B2 AuCd (at the r2SCAN equilibrium geometry) was studied in PBEsol + Boltzmann transport with a constant relaxation time (remark: the same calculation in r2SCAN missed its lab check on Hall coefficients for a constant mean free path; the lattice has imaginary phonons at 295 K in one or more functionals; the mean Hall coefficient's sign depends on the scattering that is assumed), where its 295 K ordinary Hall coeff. (low field, − for electrons, + for holes) equals -0.023 ×10⁻¹⁰ m³/C.
A surface O atom (bonded to 3 Ga; 4.1 Å below the adsorbate-free surface's top heavy atom) beside intact adsorbed AlCl3 on amorphous InGaZnO4 with 6.9 OH per nm² (coverage 0.86 per nm²) was studied in HSE06 ΔSCF on r2SCAN+rVV10 geometries (remark: its lab check passed, but had no case like this; one small patch, and a learned potential made the glass; the surface is metastable, as it has a lower form; a bond of the surface opens), where its O 1s XPS binding energy referred to the vacuum level of the surface before adsorption and calibrated to a single measured peak equals 535.66 eV and its ΔE$_{B}$(O 1s) relative to the substrate line equals 1.12 eV.
The reaction [C4H10O3P]* + Ru(chd)(CO)3 → [C4H10O3P]Ru(chd)(CO)2* + CO (Ru(chd)(CO)3 = tricarbonyl(1,3-cyclohexadiene)ruthenium) at a full inhibitor layer of butylphosphonic acid (bound by BuPO3H2 + OH* → PC4H10O3* + H2O; 0.7 per nm²) on methylated amorphous SiO2 (a model of SiOCH), with 2.8 Si-CH3 and 1.4 OH per nm² (1.45 nm² cell, gas at 10 Pa) was studied in transition-state theory on ωB97M-V//r2SCAN+rVV10 (remark: not checked against measurements; an unconfirmed saddle; one patch of a glass that a learned potential made; the slab may have a lower form; with estimated vibrations), where its log10 of the net turnover frequency in s⁻¹ at 150 °C, neglecting competing reactions equals -23.9, its log10 of the net turnover frequency in s⁻¹ at 250 °C, neglecting competing reactions equals -19.8 and its log10 of the net turnover frequency in s⁻¹ at 350 °C, neglecting competing reactions equals -17.1.
Mo(CO)2 adsorbed on Mo(110) precovered with 10.7 N per nm² (1.12 nm² cell) was studied in optB88-vdW//rev-vdW-DF2 (remark: the same calculation in rev-vdW-DF2 missed its lab check on clean surfaces; the surface itself rearranges; the layer has a lower arrangement that the search missed), where its formation energy w.r.t. Mo(s) + CH$_{4}$(g) + H$_{2}$O(g) + H$_{2}$(g) equals 2.88 eV and its ΔΔE_ads vs. clean surface (positive = weaker binding) equals 1.01 eV.
H interstitial at the (110) twin boundary in MnP-type NiSi (solute concentration at the boundary of 1 atom/0.68 nm²) was studied in r2SCAN (remark: not checked against measurements; the fracture surfaces are metastable), where its Rice-Wang strengthening energy per solute atom (positive = strengthening, negative = embrittling), solute in its most stable site on either fracture surface equals -1.39 eV, its change in ideal work of separation per area, solute in its most stable free-surface site on either side equals -0.33 J/m² and its solute segregation energy to the free surface of NiSi, interstitial bulk reference, most favourable site on either fracture surface (negative favours segregation) equals -1.45 eV.
polar orthorhombic ZrO$_{2}$ (space group 29) with a cation-site Si fraction of 6.25% (0 GPa, Zr$_{30}$Si$_{2}$O$_{64}$ quasirandom supercell, single configuration, single domain, 1-axis on the long axis, 3-axis on the polarization vector as defined from cubic fluorite) was studied in r2SCAN (remark: not checked against measurements; the polar phase is strongly distorted), where its piezoelectric coefficient e$_{33}$ equals -1.60 C m⁻², its piezoelectric coefficient e$_{31}$ equals -1.98 C m⁻², its piezoelectric coefficient e$_{32}$ equals -1.64 C m⁻², its piezoelectric coefficient e$_{15}$ equals -0.37 C m⁻² and its piezoelectric coefficient e$_{24}$ equals 0.79 C m⁻².
Tc on Hf's site in monoclinic HfO2 (space group P21/c) (net spin 2 μB at charge -1 and 1 μB at charge -2) was studied in HISS (remark: the host also self-traps holes; such values missed their lab check), where its vertical photoluminescence energy for hole capture at charge -2 equals 4.59 eV and its vertical optical ionization energy, hole to the valence band, initial charge state -1 equals 6.45 eV.
the reaction Ta((CH3)3CN)(NH)* → Ta((CH3)3CN)* + NH* on N-terminated ε-TaN(10-11) was studied in rev-vdW-DF2 (remark: this method puts whole depositions too far uphill), where its Δ$_{r}$E for separately adsorbed species equals 0.21 eV.
Cleavage on the (100) plane of Au (space group Fm-3m) (cut between atomic planes 2.06 Å apart) was studied in r2SCAN, where its cleavage stress σ at an opening of 1.05 Å (unrelaxed) equals 10.8 GPa, its cleavage stress σ at an opening of 1.4 Å (unrelaxed) equals 7.41 GPa, its cleavage stress σ at an opening of 1.9 Å (unrelaxed) equals 4.03 GPa, its cleavage stress σ at an opening of 2.6 Å (unrelaxed) equals 1.61 GPa and its cleavage stress σ at an opening of 3.6 Å (unrelaxed) equals 0.34 GPa.
Glide by [001] on the (100) slip plane of cubic ruthenium aluminide (space group Pm$\bar{3}$m) was studied in r2SCAN (remark: not checked against measurements; this method probably overstates the magnetism), where its γ$_{us}$ (normal relaxation only) equals 2020 mJ/m², its normalized displacement at the GSFE curve maximum, with atoms relaxed only normal to the fault plane equals 0.5 and its theoretical shear strength from the maximum slope of the γ-surface slip path, with relaxation only perpendicular to the slip plane equals 22.80 GPa.
An N atom (in C2H11AlHfN3; bonded to 2 H, Al and Hf) of the adsorbed product of the step Hf-N-H* + AlMe3 → Hf-N-AlMe2* + CH4 (earlier: HfCl4 binds at N-H and loses Cl as HCl, then NH3 replaces the grafted group's Cl with NH2, releasing HCl (three times)) on (0001) face of beta-Si$_{3}$N$_{4}$ bearing 6.0 NH$_{2}$ and 6.0 NH species per square nanometre (adsorption density 0.67 nm⁻²) was studied in r2SCAN on r2SCAN+rVV10 geometries (remark: the product may have lower forms), where its N Bader charge (ground state) equals -1.54 e, its QTAIM charge of N in the presence of the core hole, including the hole's charge equals -1.35 e and its screening electrons gained by the adsorbate with the core hole (Bader count, which overstates charge transfer) equals 0.18.
TiO$_{2}$ with a rutile-type crystal structure (epitaxial (101) film, 0% in-plane biaxial strain, I212121 symmetry) was studied in PBEsol (remark: not checked against measurements; its symmetry isn't settled), where its min. optical phonon freq. at Γ (24 atoms/cell, no NAC) equals 9 1/cm and its frequency of the highest zone-center optical mode (24 atoms per cell, no LO/TO splitting) equals 795 1/cm.
Si(110), with one H on each top Si atom, after adsorbing 6.4 H per nm² (1.25 nm² cell) was studied in HSE06//r2SCAN+rVV10 (remark: a rebuilt layer, which a real surface needn't reach; r2SCAN+rVV10 missed its lab check on level shifts), where its ΔE$_{vac}$ vs. the unmodified surface (referenced to the potential deep in the slab) equals 0.05 eV.
Within RPBE, Ru self-diffusion in bulk Ru (remark: the same calculation in r2SCAN missed its lab check) is found to have a migration barrier of the Ru vacancy of 2.19 eV and a migration barrier of the Ru self-interstitial of 0.15 eV.
Within ωB97M-V/SMD//B3LYP-D4, the aqueous cleavage of the Si-O bond of SiF3-OPO(OH)2 (a cluster model of phosphosilicate glass) by F⁻ (3 additional explicit H₂O, etchant at 1 mol L⁻¹, associative reaction path) (remark: this method missed its lab check) is found to have an electronic energy of the fourth transition state relative to the separated reactants (Si-O breaks and 2 H transfers) of -135.1 kJ/mol and an electronic energy of the product complex relative to the isolated reactants of -162.4 kJ mol⁻¹.
The reaction Ni(CH3)* + F* + CH4(g) → Ni(CH3)2* + HF(g) at a top Ni atom (originally bonded to 5 F) on NiF$_{2}$ (110) surface (periodic surface cell, 1.20 nm² in area) was studied in ωB97M-V//r2SCAN+rVV10 (remark: not checked against measurements; includes a rearrangement of the surface), where its reaction energy of the ligand's uptake equals 3.22 eV.